r2SCAN predicts that Mo4TaSi3 (110) (I4/mcm) has a surface energy per unit area of 2.39 J/m2.